Computed values

orthorhombic strontium aluminum antimonide (Sr3AlSb3) in Cmce, (100) surface plane; r²SCAN+rVV10; surface energy: 0.5 J/m2